| Compound | Case | Method | Remark | Stable charge state q at EF = EV (In₀.₅Ga₀.₅As) [e] | Favored charge state under n-type-limit conditions, EF = EC of In₀.₅Ga₀.₅As [e] |
|---|---|---|---|---|---|
| As_Ga near the Al₂O₃/cation-terminated In₀.₅Ga₀.₅As(001) interface | 3.1 Å into the In₀.₅Ga₀.₅As from interface 1, the upper cation-terminated (001) face of In₀.₅Ga₀.₅As against Al₂O₃, site bonded to 4 As | TASK | one site in one model; shallow levels aren't counted; the defect moves or rebonds away from this site | 2 | 0.00 |